First-principles data

| crystal | symmetry | functional | remark | magnetic moment per atom [Bohr magnetons per atom] |
|---|---|---|---|---|
| Mn₂GaPo | I4/mmm, #139 | DFT-r2SCAN | - | 0.0 |
| MgMnScO₄ | R3̄m, #166 | r²SCAN+U | the magnetic order is undecided | 0.0 |
| Na2HfS3 | C2/c | DFT-HSE06 | - | 0.0 |
| InTaS4 | P2/c | r²SCAN+rVV10 | - | 0.0 |
| CdAlGeAs₃ | I4̄, #82 | r²SCAN+rVV10 | - | 0.0 |
| TiV₂C | P4/nmm, #129 | DFT-r2SCAN | - | 0.0 |
| AgAu₂NpSe₆ | C2/m, #12 | r²SCAN+rVV10 | - | 0.3 |
| BeAl2Sn2N4 | Pmc21 | r²SCAN+rVV10 | - | 0.0 |